Computed values

Crystal  System  Method  Remark  Segregation energy from the film's middle (negative if favorable) [eV per Ce]
M-phase (P21/c) HfO2 (001) film with 6 layers of metal ions and vacuum on both sides  2×1 cell, bare, 1 Ce_Hf per 53 Å² cell, dopants in the second cation layer  r²SCAN on r²SCAN+rVV10 geometries  the same calculation in r2SCAN+rVV10 missed its lab check  -0.138